amorphous SiO$_{2}$ with 4.1 OH/nm², RuO4 adsorbed on a full inhibitor layer of methanesulfonic acid (bound by MeSO3H + OH* → CH3SO3* + H2O; 3.4 per nm²), less one molecule per cell,, 1.45 nm² cell
functional: transition-state theory on ωB97M-V//r2SCAN+rVV10
remark: not checked against measurements; one patch of a glass that a learned potential made; the slab has a lower form; with estimated vibrations
Arrhenius desorption activation energy of the intact molecule at 250 °C: 0.47 eV
log10(k$_{des}$/s⁻¹) for molecular desorption at 150 °C: 9.8
log10(k$_{des}$/s⁻¹) for molecular desorption at 250 °C: 10.9
log10(k$_{des}$/s⁻¹) for molecular desorption at 350 °C: 11.6